Calculations on Ag1 Gd1 In1 (#189) with DFT (r2SCAN) yield a net spin moment of 2.47 μB/atom.

With r²SCAN+rVV10, we obtain for SrAcAsTe (P4/nmm) a net spin moment of 0.00 μB/atom.

Calculations on Tl2Cd3Se4 (C2/c) with r²SCAN+rVV10 yield a net spin moment of 0.00 μB/atom.

Calculations on Au3 Cs1 Te2 (#164) with r²SCAN+rVV10 yield a net spin moment of 0.00 μB/atom.

Calculations on H6 Na1 Re1 Th1 (#216) with DFT (r2SCAN) yield a net spin moment of 0.00 μB/atom.

Calculations on Al5 Ni1 Sc1 Si3 (#160) with DFT (r2SCAN) yield a net spin moment of 0.00 μB/atom.

Calculations on Li5Ga4 (P-3m1) with DFT (r2SCAN) yield a net spin moment of 0.00 μB/atom.

Calculations on LaMgIO6 (P312) with DFT-PBE yield a net spin moment of 0.00 μB/atom.

With DFT (r2SCAN), we obtain for Ba4ZnTiOs2O12 (P4/mmm) a net spin moment of 0.00 μB/atom.

Calculations on Au1 Na1 Sb1 (#59) with DFT (r2SCAN) yield a net spin moment of 0.00 μB/atom.

Calculations on Co1 Cs1 O2 (#4) with r²SCAN+U yield a net spin moment of 0.00 μB/atom.

With r²SCAN+rVV10, we obtain for Ge1 In1 Te2 (#166) a net spin moment of 0.00 μB/atom.

With r²SCAN+D3, we obtain for Se (#15) a net spin moment of 0.00 μB/atom.

With r²SCAN+U, we obtain for Cu1 F6 K2 Mo1 (#164) a net spin moment of 0.00 μB/atom.

With r²SCAN+rVV10, we obtain for double perovskite barium manganese tungstate (Fm-3m, no. 225) a net spin moment of 0.00 μB/atom.

With DFT (r2SCAN), we obtain for Ca1 Mn1 Na3 O5 (#1) a net spin moment of 0.00 μB/atom.

With DFT-PBE, we obtain for Ca4GdMg4 (I4/mmm) a net spin moment of 0.00 μB/atom.

Calculations on As1 Pr1 Te1 Th1 (#123) with r²SCAN+rVV10 (remark: 4f moments left out) yield a net spin moment of 0.00 μB/atom.

Calculations on Fe2P-type CoNiP with DFT (r2SCAN) yield a net spin moment of 0.00 μB/atom.

Calculations on Cu2 S4 Sn1 (#82) with DFT (r2SCAN) (remark: the magnetic order is undecided) yield a net spin moment of 0.11 μB/atom.

With DFT (r2SCAN), we obtain for C4 Mo1 V4 (#87) a net spin moment of 0.00 μB/atom.

With DFT (r2SCAN), we obtain for Al1 Re1 Si3 W1 (#99) a net spin moment of 0.00 μB/atom.

With DFT (r2SCAN), we obtain for Bi1 F6 K2 Na1 (#225) a net spin moment of 0.00 μB/atom.

Calculations on C1 Ti1 (#194) with DFT (r2SCAN) yield a net spin moment of 0.00 μB/atom.